Computed values

* wurtzite AlN, Y-N pair (Y_Al–N_i), charge +2, spin 1/2, about C1 symmetry, nucleus: Al with 5 N at 1.86 to 2.14 Å and 2 Al at 2.61 to 2.62 Å, 1.88 Å from the atom with the most spin: hybrid DFT (HSE06) quadrupole coupling eQVzz/h of ²⁷Al 11.7 MHz, field-gradient asymmetry η 0.34, net spin on the atom (in its Voronoi cell) 0.011 electrons, net p spin on the atom (in its PAW sphere) 0.004 electrons, net d spin on the atom (in its PAW sphere) 0.005 electrons